DFT results

Formula  System  Functional  Remark  Ground-state q_Bader(O) [e]  QTAIM charge of O in the presence of the core hole, including the hole's charge [e]  Increase in the adsorbate's Bader electron population with the core hole (an overestimate of the charge transfer)
bare monoclinic HfO2(001)  O atom (in C6H15O3Si; bonded to C and Si, and to Hf of the surface; O-C 1.49 Å, O-Si 1.70 Å, O-surface Hf 2.26 Å) of reacted Si(OEt)4 (split into C6H15O3Si (on Hf and O) and C2H5O (on Hf)), coverage 0.95 per nm²  r²SCAN on r²SCAN+rVV10 geometries  the surface is metastable, as it has a lower form; other products may be lower  -1.39  -0.82  0.16